(101)-oriented α-cristobalite SiO<sub>2</sub> with a single-silanol surface concentration of 4.9 × 10¹⁴ cm⁻², surface O atom (bonded to Si, and to Mn of the adsorbate; accepting an H bond from O; 0.4 Å below the adsorbate-free surface's top heavy atom) beside the adsorbed product of the step O-H* + MnCp2 → O-Mn(C5H5)* + CpH, adsorbed at a surface density of 0.61 × 10¹⁴ per cm²; r2SCAN+rVV10 (remark: the product may have lower forms); oxygen–silicon bond length 1.59 Å; length of the O-Mn bond to the adsorbed species 1.94 Å; r(H···A) as hydrogen-bond acceptor from O–H 2.15 Å
Si(111) whose top-layer Si atoms each carry one Br, etch step (*Si)3SiBr + Cl(g) → Si-Cl-Si, with the radical bridging the two atoms whose bond has parted (Cl• breaking the Si-Si back bond), 1.15 nm² surface cell; r2SCAN+rVV10 (remark: this method missed its lab check on barriers; a higher saddle may lie on the way; a lower path may exist; any barrier to the etchant's arrival is left out; semilocal DFT tends to lower or remove radicals' barriers; the saddle covers only a later part of the step; without the halogen atom's spin-orbit coupling); E<sub>TS</sub> − E<sub>separated</sub> reactants 0.62 eV
gaseous Fe(C12H28N2)Cl2 (C12H28N2 has SMILES CN(CCN(C)C(C)(C)C)C(C)(C)C), from the crystal with space group C2/c, 2 formula units per primitive cell; rev-vdW-DF2; μ 8.00 D; mean r(Fe–Cl) 2.203 Å; mean r(Fe–N) 2.233 Å
initially bare Cu(111), after adding 9.1 Cl per nm², one impact of a neutral 15 eV Ar atom, incident along the normal, aimed at a point 0.1 Å from the highest atom, which is Cl, on a line that passes 0.11 Å from Cl 1.6 Å above the top and 1.10 Å from Cu 0.4 Å below the top, slab at 0 K, depths below the host's highest atom, negative above it; r2SCAN molecular dynamics (remark: one trajectory, not a mean); nearest-neighbor distance d<sub>NN</sub> of the projectile at 1.3 fs 3.70 Å; nearest-neighbor distance d<sub>NN</sub> of the projectile at 8.9 fs 3.05 Å; nearest-neighbor distance d<sub>NN</sub> of the projectile at 16.7 fs 2.41 Å; nearest-neighbor distance d<sub>NN</sub> of the projectile at 25.1 fs 1.87 Å; nearest-neighbor distance d<sub>NN</sub> of the projectile at 29.5 fs 1.76 Å; nearest-neighbor distance d<sub>NN</sub> of the projectile at 58.3 fs 2.65 Å
*HCHO → *HCO + *H on the Al/Ru-terminated RuAl(110) facet; RPBE//rev-vdW-DF2; activation barrier relative to the adsorbed reactant 0.03 eV; apparent activation energy relative to the gas-phase reactant -0.87 eV
sinoite (disilicon dinitride oxide), fluorine-phosphorus pair (F<sub>O</sub>–P<sub>Si</sub>), charge +1, spin 1/2, about C1 symmetry, nucleus: Si with 1 O at 1.61 Å and 3 N at 1.71 to 1.76 Å, 3.07 Å from the atom with the most spin; DFT-HSE06; atomic spin population (Voronoi partitioning) 0.008 electrons; atomic s spin population ρ<sub>s</sub> (PAW sphere) 0.001 electrons; N<sub>p</sub>↑ − N<sub>p</sub>↓ in the atom's PAW sphere 0.002 electrons; d-orbital spin population in the atom's PAW sphere 0.002 electrons
Ca/Hf co-doped SrTiO<sub>3</sub> perovskite (4 Ca replacing Sr and 4 Hf replacing Ti per 8 f.u.), space group P1, single quasi-random configuration, relaxed stress-free cell, referred to pseudocubic axes a ≤ b ≤ c; DFT-PBEsol (remark: the same calculation in PBEsol on the r2SCAN+rVV10 structure missed its lab check); ion-clamped dielectric constant in the a direction 5.15; ε<sub>∞</sub> (E ∥ b) 5.09; ε<sub>∞</sub> (E ∥ c) 5.09
excess Ir atom in non-crystalline MgSiO<sub>3</sub>, q = +1 e, averaged over the simulation cells; PBEsol on r2SCAN geometries (remark: not checked against measurements; a learned potential made the glass); E<sub>m</sub> (10 Å, from lowest-energy site) 2.34 eV
a single Rh adatom at a close-packed step of V(110); RPBE (remark: the same calculation in r2SCAN+rVV10 missed its lab check on barriers; the adatom is metastable, as it's lower once it enters or rearranges the surface); hop barrier for an adatom attached at the step's foot, moving along the step 0.380 eV; step-down diffusion barrier via the hopping mechanism, relative to the upper-edge site 1.366 eV; step-edge exchange barrier for downward transport, referenced to the adatom at the upper edge 0.453 eV
In-Zn-O in the amorphous phase (In:Zn at. ratio 5:1), O atom (bonded to 3 In; 3.41 Å from the defect) at interstitial H (charge -1; as H on metal; nearest metals In at 1.9 Å, In at 1.9 Å, In at 2.3 Å, In at 3.0 Å and Zn at 3.6 Å); DFT-r2SCAN (remark: not checked against measurements; a learned potential made the glass; usually not the lowest form at this charge; without the cell's charged background, about 0.2 eV higher per unit of positive charge; with the core hole its sign may differ); initial-state contribution to the O 1s binding energy shift from the average over O atoms in the defect-free film -0.75 eV; change in the atom's initial-state O 1s binding energy on introducing the defect 0.11 eV
SiF<sub>3</sub>N(CH<sub>3</sub>)<sub>2</sub>* → N(CH<sub>3</sub>)<sub>2</sub>* + SiF<sub>3</sub>* on Si/Ti-terminated Ti<sub>5</sub>Si<sub>3</sub>(0001); harmonic transition-state theory on optB88-vdW//rev-vdW-DF2 (remark: the same calculation in rev-vdW-DF2 missed its lab check on barriers; the program warned about an electronic state); log10 k<sub>fwd</sub> (s⁻¹) at 200 °C 8.0; log10 k<sub>fwd</sub> (s⁻¹) at 300 °C 9.0; log10 k<sub>fwd</sub> (s⁻¹) at 400 °C 9.6; log10(k<sub>rev</sub>/s⁻¹) at 300 °C, per site at unit coverages 3.2; log10 of the reactive sticking coefficient at 300 °C 0.0
transfer of one hydrogen atom from Si<sub>3</sub>H<sub>8</sub>* to the surface, leaving SiH<sub>3</sub>SiH<sub>2</sub>SiH<sub>2</sub>*, on CoSi(100) (Co/Si-terminated, 4.3 preadsorbed PF<sub>3</sub>/nm²), surface cell area 1.17 nm²; harmonic transition-state theory on optB88-vdW//rev-vdW-DF2 (remark: the same calculation in rev-vdW-DF2 missed its lab check on clean surfaces' barriers); log10 k<sub>fwd</sub> (s⁻¹) at 200 °C 11.4; log10 k<sub>fwd</sub> (s⁻¹) at 300 °C 11.7; log10 k<sub>fwd</sub> (s⁻¹) at 400 °C 11.9; log10 of the reactive sticking coefficient at 300 °C, neglecting site blocking by the layer 0.0